* monoclinic Sr2CaMgCu4As4 (space group C2/m): PET-OMat-S (machine-learned potential) incompressibility 62 GPa
* C10H6Se2 (space group P-1): rVV10 calculated E_g^dir 2.175 eV
* hexagonal MgTiTe2 (space group P63/mmc), lattice fixed to that of MgZrTe2: DFT (PBEsol) incompressibility 51 GPa
* tetragonal ordered K1.5Na0.5CrF6 (space group P-4m2): r2SCAN meta-GGA largest local magnetic moment (spin contribution) 1.950 μB
* rhombohedral ordered Cd0.75Hg0.25S0.5Se0.5 (space group R3m): DFT (PBEsol) average volume per atom 26.7 Å³ per atom
* monoclinic SnCu2SeS2 (space group C2/m): DFT (PBEsol) avg. NN distance at the Cu site (4 neighbors) 2.327 Å
* Ti2ZnN MAX phase, under biaxial strain of -1% in the (0001) plane: CHGNet 0.3.0 (machine-learned potential) strain energy E_s 1.359 meV atom⁻¹, average of the two in-plane principal stresses (tension taken as positive) -1.785 GPa
* trigonal Sc2Hf3N4 (space group P-3m1): AM05 near-Fermi-level density of states (DOS, window half-width ≈ 0.2 eV) 0.313 states/eV per atom
* tetragonal VS2 (space group P42/mnm), [001], [110] shear strain component = +1.12%: OFR2 calculated band gap 0.00 eV
* trigonal Hf2NiCu3AlGa (space group P3m1), P = 5 GPa: r2SCAN meta-GGA calculated band gap 0.00 eV
* monoclinic V2Au (space group C2/m): DFT (PBEsol) (remark: without LO-TO splitting) highest-frequency Γ mode without LO–TO splitting 309 cm^-1
* orthorhombic BaLaCuS2Se (space group Cmcm), under biaxial strain of -1.5% in the (100) plane: SevenNet-l3i5 (machine-learned potential) average volume per atom 26.4 Å³ per atom
* orthorhombic Cr2C (space group Pnnm): r2SCAN meta-GGA formation energy 0.07 eV atom⁻¹
* hexagonal ZnTe (space group P63/mmc), initial space group P63/mmc: DFT (PBEsol) unit-cell parameter a 4.467 Å, c-axis lattice parameter 6.454 Å, ρ 5.746 g/cm^3, average nearest-neighbor distance 2.579 Å, d_min(Zn–any atom) 2.579 Å; vs measured: ZnTe (F-43m): density = 5.6 g/cm³
* FeCo2Rh (space group I4/mmm): HSE06 hybrid DFT (remark: doubtful) average volume per atom 12.8 Å³ per atom
* trigonal ordered Hf0.5Ti0.5SeTe (space group P3m1), P = 1.5 GPa: rev-vdW-DF2 calculated band gap 0.00 eV
* monoclinic ordered FeTe0.5Se0.5S (space group Pm), under biaxial strain of +2% in the (100) plane: HSE06 hybrid DFT calculated E_g^dir 0.620 eV
* tetragonal Cd2Be3Te5 (space group I-4m2): MS0 calculated E_g^dir 2.091 eV
* rhombohedral MoB3 (space group R-3m): r2SCAN meta-GGA elastic stiffness coefficient c33 431.0 GPa, elastic stiffness coefficient c44 253.2 GPa, Voigt-Reuss-Hill Poisson ratio ν_VRH 0.174, longitudinal sound velocity v_l (polycrystalline) 10.06 km/s, shear sound speed (polycrystalline) 6.320 km/s, Debye temperature from elastic constants 990.0 K
* tetragonal FeRh2Ga3 (space group P4/mmm), lattice fixed to that of FeRh2Al3: HSE06 hybrid DFT incompressibility 240 GPa
* monoclinic Cu2HgSc2S5 (space group Cm): r2SCAN meta-GGA (remark: doubtful) hole conductivity effective mass (directional harmonic mean) 1.913 m_e
* orthorhombic YAlO3 (space group Pnma), under biaxial strain of +3% in the (100) plane: r2SCAN meta-GGA hole conductivity effective mass (directional harmonic mean) 1.019 m_e, strain energy E_s 21.74 meV atom⁻¹, average of the two in-plane principal stresses (tension taken as positive) 11.31 GPa
* SrCu2SiS4 (space group P-42c): HSE06 hybrid DFT unit-cell parameter a 5.472 Å, c-axis lattice parameter 11.52 Å, ρ 3.571 g/cm^3, average nearest-neighbor distance 2.291 Å, shortest Sr–neighbor distance in the first coordination shell 2.801 Å, first-shell Sr bond distance (max.) 2.801 Å; vs measured: SrCu2SiS4 (phase not stated): density = 3.825 g/cm³ (X-ray density, trigonal)
* H2Ca2O3 (space group P-3m1), +0.8% uniaxial strain along [11-20]: r2SCAN+rVV10 unit-cell parameter a 3.474 Å, c-axis lattice parameter 7.863 Å, ρ 2.617 g/cm^3, average nearest-neighbor distance 1.564 Å, shortest Ca–neighbor distance in the first coordination shell 2.332 Å, first-shell Ca bond distance (max.) 2.441 Å